Computed values

At the r2SCAN+rVV10 level, C8H7BrN4 (Pca21) shows an effective mass of electrons along the crystallographic b axis of 3.6 m_0, an electron effective mass along the a axis of 7.0 m_0 and a conduction-band effective mass along c of 16 m_0.
At the r2SCAN meta-GGA level, Gd2NF3 (#72) shows a conduction-band effective mass along c of 0.77 m_0, an effective mass of electrons along the crystallographic b axis of 0.81 m_0 and an electron effective mass along the a axis of 1.0 m_0.